r2SCAN ΔSCF predicts that a hydroxyl's O at interstitial H (charge +1) in InGaZnO4 (amorphous, quench rate = 270 K/ps) (remark: a learned potential made the glass; without the cell's charged background, about 0.2 eV higher per unit of positive charge; some sites include a lasting rearrangement of the glass) has an O 1s ⟨ΔEb⟩ over 32 sites (zero at the mean O binding energy of the film without defects) of 1.58 eV, an O 1s core-level binding energy shift relative to the O average in the defect-free film (minimum over 32 sites) of 0.35 eV, a maximum ΔEB(O 1s) over 32 sites, referenced to the mean for O in the defect-free film of 2.48 eV, a chemical shift of the O 1s binding energy with respect to its average in the defect-free film, averaged over the 6 O atoms bound to 2 In and 1 Zn of 1.43 eV, a chemical shift of the O 1s binding energy with respect to its average in the defect-free film, averaged over the 4 O atoms bound to 1 In and 1 Ga of 1.74 eV and an average O 1s chemical shift for oxygen bonded to 1 In, 1 Ga and 1 Zn (6 sites, relative to the mean oxygen binding energy in the defect-free film) of 1.78 eV.

harmonic transition-state theory on rev-vdW-DF2 gives the reaction CH2NC(CH3)NC* → CHNC(CH3)NC* + H* on Ru(0001) (remark: this method missed its lab check on barriers) a log10 of the forward rate coefficient in s⁻¹ at 200 °C of 11.5, a log10 of the forward rate coefficient in s⁻¹ at 300 °C of 11.8, a log10 of the forward rate coefficient in s⁻¹ at 400 °C of 12.0 and a 300 °C reverse rate constant per site at unit coverages, log10(k/s⁻¹) of 7.6.

r2SCAN+rVV10 gives the band of the symmetric C-H stretch of CH3 bonded to N (3 modes per cell) at the reacting site before the step O-H* + O-Hf(NEtMe)3* → (O)2Hf(NEtMe)2* + HNEtMe (earlier: Hf(NEtMe)4 binds at O-H and loses NEtMe as HNEtMe) on OH-terminated amorphous SiO2 (4.1 OH nm⁻²) (slab model with a cell area of 1.5 nm²) (remark: one small patch, and a learned potential made the glass) an average interatomic distance in the bonds that stretch of 1.100 Å and a k∥ (Cartesian, interatomic, along the bond) of 27.8 eV/Å².

r2SCAN+rVV10 predicts that Ru_6 on Si(111) terminated with 1 ML CH3, counted as one CH3 per top Si atom (most favorable stacked or standing-up configuration) has a smallest Ru-Ru separation within the cluster of 2.24 Å, a nearest-neighbour distance to surface H of 2.04 Å, a total Bader charge of the cluster of 0.14 e, a net spin magnetisation of the cluster by Hirshfeld partitioning of 3.9 Bohr magnetons and a binding energy of the cluster to the surface, relative to the free cluster in the same frozen geometry (positive if bound) of 1.66 eV.